Calculated properties

detailed balance with unit sticking on optB88-vdW//rev-vdW-DF2 gives the SiH$_3$Cl adsorbate on W(110) (remark: the same calculation in rev-vdW-DF2 missed its lab check on binding energies; some starts fell apart, so it may be short-lived) a log10 k$_{des}$(200 °C) in s⁻¹ of -10.1, a log10 k$_{des}$(300 °C) in s⁻¹ of -5.4 and a log10 k$_{des}$(400 °C) in s⁻¹ of -2.2.
r²SCAN on r²SCAN+rVV10 geometries gives a surface N atom (bonded to 2 H and Al, and to Al of the adsorbate; donating an H bond to N; level with the adsorbate-free surface's top heavy atom; one of 3 alike) beside intact adsorbed AlCl3 on AlN(0001), with NH2 on three in four of the top Al atoms and NH3 on the rest (coverage 1.00 per nm²) (remark: the slab has an unscreened polarization field) a net Bader charge of the nitrogen atom in the ground state of -1.67 e and a Bader charge of N with the core hole (hole charge included) of -1.47 e.
CCSD(T)//ωB97X-D3(BJ) gives the gas-phase dissociation TiCl2(OH) → TiCl2 + OH (remark: not checked against measurements) a bond dissociation energy D_0 of 5.11 eV.
transition-state theory on optB88-vdW//r²SCAN+rVV10 gives the reaction SiH3Me → SiH2Me* + H* (opening one of the surface's Si-Ge bonds; SiH3Me = methylsilane) on Si$_{0.5}$Ge$_{0.5}$(100)-(2×1) slab with one H adsorbed on each atom of the surface dimers (1.22 nm² cell, gas at 10 Pa) (remark: r2SCAN+rVV10 missed its lab check on sticking probabilities; one random arrangement of the alloy; with estimated vibrations) an Arrhenius activation energy E$_a$ with the adsorbed state as initial state, T = 250 °C of 1.79 eV, a common logarithm of the forward reaction rate coefficient (per second, from the adsorbed state) at 250 °C of -4.4, a log10 k$_r$ (reverse reaction, k$_r$ in s⁻¹) at 250 °C of -4.9 and a log10 of the reaction probability at 250 °C of -17.1.
r²SCAN+rVV10 gives polar orthorhombic (Pca21) HfO2 with uncompensated vacancies on 4.69% of the O sites (stress-free, Hf32O61 cell, single domain, axis 1 the long one and 3 along the polarization as counted from fluorite) a frozen-ion piezoelectric stress coefficient e33 of 0.62 C/m2, an ion-relaxation contribution to e33 of -2.42 C/m2 and a clamped-ion C33 of 429 GPa.
ωB97M-V//ωB97X-D3(BJ) gives the gas-phase dissociation Zn(SiMe3)⁻ → Zn + SiMe3⁻ (remark: not checked against measurements) a D(0 K) of 0.53 eV.
RPBE//r²SCAN+rVV10 gives the reaction F(g) → F(surface) on F-adsorbed Si(100) (θ = 5.1 F/nm², clean starting surface: p(2×2), buckled dimers) (1.18 nm² cell) (remark: r2SCAN+rVV10 missed its lab check on metals) an integral reaction energy at this coverage, averaged from zero coverage of -5.36 eV.
HSE06 on r²SCAN geometries gives a Zn atom (bonded to 5 O; 2.82 Å from the defect) at interstitial H (charge +1; as a hydroxyl; nearest metals Zn at 2.4 Å, Ga at 2.5 Å, In at 2.7 Å, Zn at 2.8 Å and Ga at 3.1 Å) in amorphous multicomponent oxide with In, Ga and Zn cations in a mole ratio of 2:1:1 (remark: such values missed their lab check; a learned potential made the glass; the sign means little, as η is near 1) a ⁶⁷Zn quadrupole coupling C_Q (eQV_zz/h) of 17.7 MHz.
LAK gives Na$_2$Tl [C222$_1$] (r2SCAN structure, axes a < c < b) a Fermi velocity averaged over the Fermi surface of 3.39 ×10⁵ m/s.
r²SCAN+rVV10//rev-vdW-DF2 predicts that the reaction RhCl3* → RhCl2* + Cl* on Si-terminated MnP-type RhSi(011) (axes b < a < c) (remark: this method puts whole depositions too far uphill) has a reaction energy for separately adsorbed reactants and products of -0.88 eV.
DFT-LDA gives t-HfO$_2$:Sc (P42/nmc) with 6.25% Sc on the cation sublattice and 1.56% charge-compensating V_O on the O sublattice (clamped to the polar phase's (111) plane at +1% biaxial strain, in its own lowest orientation, one quasi-random Hf30Sc2O63 cell) (remark: not checked against measurements; the tetragonal cell is distorted, and is tetragonal only on average) an average high-frequency dielectric constant ε$_∞$ of 5.12.
r²SCAN-D4//ωB97X-D3(BJ) predicts that the gas-phase oxidative addition Ru(C2H5)Cp(CO) + Si2H6 → Ru(C2H5)(SiH3)2Cp(CO) (remark: the same calculation in ωB97M-V missed its lab check on transition metals' reaction enthalpies; the bond is only partly broken in the product) has a 298 K reaction enthalpy of -112.6 kJ mol⁻¹.
PBEsol ΔSCF on HSE06 geometries gives a Si atom (bonded to 3 O at 1.61 to 1.65 Å and 1 Si at 2.53 Å; 1.4 Å from the defect's centre; 4.7 Å into the amorphous SiO2 from the interface at the Si face (0001) of 4H-SiC) at an O vacancy (charge 0; 5.4 Å into the amorphous SiO2 from the interface at the Si face (0001) of 4H-SiC) in a stack of 4H-SiC substrate with its polar faces covered by nitrided SiO$_2$ (remark: atoms' shifts narrowly missed their lab check; one small model of the interface; the frozen core made Si's shifts 12% too large in test molecules) a Si 2p CLS vs. the same atom with the defect absent of -0.58 eV, an initial-state component of the Si 2p CLS vs. the same atom in the defect-free cell of -0.04 eV and a final-state term of ΔE$_B$(Si 2p) relative to the same atom in the defect-free model of -0.54 eV.
r²SCAN+rVV10 gives the reaction B-N + H2 → B-H + H-N of one molecule with one B-N bond in Si$_{28}$B$_{24}$N$_{54}$C$_8$H$_{10}$ model of amorphous SiBCN with 8 at.% hydrogen (at one 1.46 Å bond picked for a low transition state, with the attacked B bonded to 1 N and 2 C, and the leaving N to 1 B and 2 Si at angles of 98° and 130° to the bond) (remark: the glass is a bond-switching model; this glass's gap and easiest reactions may be those of defects) a ΔZPE of the pre-reaction complex (vs. free molecule + bare glass) of 0.04 eV.
r2SCAN meta-GGA predicts that wurtzite-structure AlN containing 33.3 at.% calcium and 16.7 at.% tantalum relative to total cations (stress-free, one quasi-random Al24Ca16Ta8N48 cell, single domain) (remark: not checked against measurements) has an elastic tensor component C$_{11}$ of 191 GPa, an elastic tensor component C$_{12}$ of 101 GPa, an elastic tensor component C$_{13}$ of 91 GPa, an elastic tensor component C$_{33}$ of 136 GPa and an elastic tensor component C$_{44}$ of 68 GPa.
optB88-vdW//r²SCAN+rVV10 predicts that the reaction Hf(NO3)4 → HfN4O12* (with its ring open) at a full inhibitor layer of acetic acid (bound by AcOH → C2H3O2* + ½ H2; 6.7 per nm²) on bare Cu(111) (1.48 nm² cell) (remark: not checked against measurements; the inhibitors move aside, over an unknown barrier) has a reaction energy from the separated reactants to the adsorbed products of -1.03 eV.
r2SCAN meta-GGA predicts that an O atom (bonded to 3 Ga; 3.28 Å from the defect) at interstitial H (charge -1; as H on metal; nearest metals Ga at 1.6 Å, In at 2.5 Å, Ga at 3.0 Å, Ga at 3.2 Å and Ga at 3.5 Å) in amorphous In-Ga oxide (In:Ga = 1:5) (remark: not checked against measurements; a learned potential made the glass; usually not the lowest form at this charge; without the cell's charged background, about 0.2 eV higher per unit of positive charge; with the core hole its sign may differ) has an initial-state oxygen 1s core-electron binding energy minus its mean value in the film without defects of -0.28 eV and an O 1s binding energy shift without final-state effects, relative to the same atom in the absence of the defect of 0.03 eV.
ωB97M-V/C-PCM//B3LYP-D4 gives the wet-etch step in which H$_2$SO$_4$ in water breaks the Ga-N bond of the GaN cluster model Ga(OH)$_2$(H$_2$O)-NHGa(OH)$_2$(H$_2$O) (3 further explicit waters, etchant at 1 mol/L, its parts already together, a path on which the metal first binds the new group) (remark: this method missed its lab check; the vibrations don't confirm a saddle; includes the metal's uptake of water; the metal may hold too few waters; forms with a further bridge, which can be much lower, were left out) a G$_{rel}$ of the Ga–O bond-forming, H-transfer transition state TS1 (25 °C, zero at separated reactants) of -39.5 kJ mol⁻¹.
harmonic transition-state theory on rev-vdW-DF2 predicts that the reaction AlH2(iPr-amd)* → AlH2* + iPr-amd* on Al/Ni-terminated NiAl(110) (iPr-amd: N,N'-diisopropylacetamidinate) (remark: this method missed its lab check on barriers; a much lower path may exist; further bonds break past the saddle) has a log10(k$_f$/s⁻¹) at 200 °C of -17.3, a log10(k$_f$/s⁻¹) at 300 °C of -12.1, a log10(k$_f$/s⁻¹) at 400 °C of -8.4, a log10 k$_b$ (s⁻¹ per site, unit coverages) at 300 °C of -3.9 and a log10 γ at 300 °C, γ = reaction probability per gas-surface collision of -10.8.
HSE06 hybrid DFT gives the C$_{Sb}$ defect in rhombohedral Sb$_2$Te$_3$ (remark: an unsure finite-size correction; a charge may not be stable; this method missed its lab check on levels) an E$_{ZPL}$ (hole capture, initial charge -1) of 0.25 eV and a Franck-Condon shift d$_{FC}$ for capture of a hole by a center of charge -1 of 0.09 eV.
r²SCAN + Landauer transport gives the asymmetric 44.4° grain boundary (1 -11 5)/(-1 -1 1) (Σ21) in fcc Al (remark: this method missed its lab check) a specific resistance (resistance × area) of 0.344 fΩ m², an average reflection probability R for electrons incident from the (1 $\bar{1}$1 5) grain of 33.0 %, an average reflection probability R for electrons incident from the ($\bar{1}$ $\bar{1}$ 1) grain of 32.2 % and a Landauer G/A of 0.9468 ×10¹⁵ S/m².
r²SCAN + spin-orbit coupling predicts that Bi$_2$Ge$_3$Te$_6$ [R3m] (r2SCAN structure) (remark: without dispersion, so weakly bound layers or chains may lie too far apart; its Fermi surface is small, so slight doping could change this greatly; it has a gap, or nearly one, in some functional, so may be no metal) has an a-axis ρ₀λ figure of merit in the constant-mean-free-path approximation of 309 ×10⁻¹⁶ Ω m², a c-axis ρ₀λ figure of merit in the constant-mean-free-path approximation of 668 ×10⁻¹⁶ Ω m² and a ratio λ/⟨σ⟩ of mean free path to direction-averaged conductivity (constant λ) of 377 ×10⁻¹⁶ Ω m².
r²SCAN+rVV10//rev-vdW-DF2 gives CH$_2$CNHCH$_2$(a) → CH$_2$CNHCH(a) + H(a) on the Rh(111) facet (remark: the same calculation in rev-vdW-DF2 missed its lab check; the slab's lower magnetic state isn't used) a forward activation barrier from the adsorbed reactant of 0.79 eV.
r2SCAN meta-GGA predicts that polar orthorhombic (Pca21) ZrO2 with Mg on 3.12% of the cation sites and compensating vacancies on 1.56% of the O sites (stress-free, one quasi-random Zr31MgO63 cell, uniform polarization reversal with the polar and spacer layers swapping roles) (remark: the same calculation in r2SCAN+rVV10 missed its lab check; real films switch at far lower fields) has an E$_c$,int from the path's maximum slope, forward direction of 8.7 MV/cm and an E$_c$ (intrinsic, max. path slope, backward) of 6.8 MV/cm.